DFT results

Formula, Case, Functional, Remark, Interaction energy at a separation of 0.7 Å [eV], Interaction energy at a separation of 0.8 Å [eV], Interaction energy at a separation of 0.9 Å [eV]
iron–osmium neutral-atom pair in isolation, "lowest-lying state found, measured from the free-atom dissociation limit", scalar-relativistic ωB97M-V, not checked against measurements, 708.0, 394.7, 227.0